First-principles data

Q: What does r²SCAN+U give for ZrW3O8 [P3m1, No. 156]?
A: The theoretical density is 9.12 g/cc.

Q: What does DFT-r2SCAN give for Sc3SeS2 [P-3m1, No. 164]?
A: The theoretical density is 4.14 g/cc, the energy above the convex hull of competing phases is 46 meV/atom and the density of states at the Fermi energy is 0.53 per eV per atom.

Task: estimate the r²SCAN+rVV10 result for In2GeSe [I-42d, No. 122].
Answer: theoretical density 5.42 g/cc, energy above the convex hull of competing phases 15 meV/atom and E_coh per atom 3.33 eV/atom

Q: What does r²SCAN+rVV10 give for HgZn4Te5 [Cmc21]?
A: The theoretical density is 6.23 g/cc and the E_coh per atom is 2.45 eV/atom.